DFT results

Crystal & Functional & Remark & Result \\
\hline
decomposition of surface-bound MoO2F2 to surface-bound MoOF2 and oxygen adatom on Mo(111) & r2SCAN+rVV10//rev-vdW-DF2 & the same calculation in rev-vdW-DF2 missed its lab check & activation energy from the adsorbed reactant 0.80 eV; E_TS − E(gas-phase reactant) -5.41 eV \\
decomposition of surface-bound CH3C(C)CH3 to surface-bound CH3C(C)CH2 and hydrogen adatom on Ru(10-11) & r2SCAN+rVV10//rev-vdW-DF2 & the same calculation in rev-vdW-DF2 missed its lab check & activation energy from the adsorbed reactant 0.23 eV \\